{"formula": "monoclinic HfO₂", "case": "Fe interstitial, charge +2, spin 2, about Ci symmetry, nucleus: O with 4 Hf at 2.17 to 2.24 Å, 3.09 Å from the atom with the most spin, mean of 2 alike", "xc": "PBEsol on HSE06 geometries", "¹⁷O Fermi contact term [MHz]": -0.16, "anisotropic part b of the ¹⁷O hyperfine interaction (A∥ = a_iso + 2b) [MHz]": -0.52, "C_Q(¹⁷O) [MHz]": -0.61, "N↑ − N↓ in the atom's Voronoi cell [electrons]": 0.004}